Simulation summary

amorphous In-Ga-Zn oxide (In:Ga:Zn = 1:3:2), Ga atom (bonded to 4 O; to 5 O without the defect; 2.03 Å from the defect) at an O vacancy (charge +2; the missing O was bonded to 1 In, 1 Ga and 1 Zn; nearest metals Zn at 1.7 Å, Ga at 2.0 Å, In at 2.3 Å, Ga at 2.6 Å and Ga at 2.8 Å) by r²SCAN (remark: such values missed their lab check; a learned potential made the glass) => nuclear quadrupole coupling constant C_Q of ⁷¹Ga 20.7 MHz, electric field gradient asymmetry parameter 0.62
amorphous In-Ga-Zn oxide (In:Ga:Zn = 1:4:1), Ga atom (bonded to 4 O; 3.22 Å from the defect) at an O vacancy holding one H (charge -1; as H on metal; the missing O was bonded to 1 In and 2 Ga; nearest metals Ga at 1.7 Å, In at 1.8 Å, Ga at 2.3 Å, Ga at 3.2 Å and Ga at 3.3 Å) by HSE06 on r2SCAN geometries (remark: such values missed their lab check; a learned potential made the glass; metals trap two of the electrons, and in HSE06 such forms are almost never as stable as charge +1) => nuclear quadrupole coupling constant C_Q of ⁷¹Ga -13.5 MHz
amorphous InGaZnO4 of low density (5.24 g/cm³), Ga atom (bonded to 4 O; 3.63 Å from the defect) at interstitial H (charge -1; as H on metal; nearest metals In at 1.8 Å, In at 2.8 Å, Ga at 3.0 Å, Zn at 3.2 Å and In at 3.3 Å) by HSE06 on r2SCAN geometries (remark: such values missed their lab check; a learned potential made the glass; usually not the lowest form at this charge; includes a lasting rearrangement of the glass) => nuclear quadrupole coupling constant C_Q of ⁷¹Ga -14.4 MHz
amorphous indium-gallium oxide (1:1 In:Ga), Ga atom (bonded to 4 O at 1.84 to 1.89 Å) (the higher in coupling of 2 such), quenched, defect-free, sample ID 4 by LAK on r2SCAN geometries (remark: such values missed their lab check; a learned potential made the glass) => nuclear quadrupole coupling constant C_Q of ⁷¹Ga 14.3 MHz